reaction AlH3(N(CH3)3)* → AlH3* + N(CH3)3* on Al-terminated RuAl(100) precovered with 1.9 tmm per nm², 1.07 nm² cell, tmm: trimethylenemethane; harmonic transition-state theory on rev-vdW-DF2 (remark: this method missed its lab check on clean surfaces' barriers; no saddle was found on the path; may be too fast, as any rise to the separated fragments isn't counted); lg(k_fwd/s⁻¹) at 200 °C 5.6; lg(k_fwd/s⁻¹) at 300 °C 7.3; lg(k_fwd/s⁻¹) at 400 °C 8.5; log10 of the probability of reaction per impinging gas molecule at 300 °C, provided the layer does not block it 0.0
Ru in P6_3/mmc, free-standing 0.41 nm thick (11-20) film, at 300 K, for charge transport in the [1-100] direction in a slab of 3 atomic planes; DFT-r2SCAN (remark: not checked against measurements; magnetic here, unlike the bulk, perhaps spuriously; functionals differ widely on its moments; very sensitive to the Fermi level); Sharvin conductance per unit width 3.34 G₀/nm; G_ballistic/A 0.637 ×10¹⁵ S/m²; specific ballistic conductance (G/A) divided by its bulk value 0.453; fraction of bulk conductivity at the same constant scattering time 0.273; percentage of ballistic conductance from the spin channel that dominates transport 50 %
anatase TiO2 with 1 Ba for Ti and 1 O vacancy in 12 formula units, lowest arrangement found, stress-free, space group P1, the ideal anatase cell's axes a ≤ b, single domain at 0 K and fixed strain; r2SCAN+rVV10 with PBEsol's Born charges and ε∞ (remark: this method missed its lab check; the anatase cell is partly reconstructed); smallest eigenvalue of the static dielectric tensor 26.9; intermediate principal static dielectric constant 42.0; largest principal component of the total (electronic + ionic) static dielectric tensor 45.0
aqueous cleavage of the Si-O bond of Si(CH2SiH3)(OH)2-OSiH3 (a cluster model of a low-k film or a silane's monolayer) by H3PO4, associative pathway, 3 additional explicit waters, etchant concentration 1 mol/L; ωB97M-V/SMD//B3LYP-D4 (remark: this method missed its lab check); Gibbs energy ΔG of the post-reactive complex relative to the reactants at infinite separation (25 °C) 22.2 kJ mol⁻¹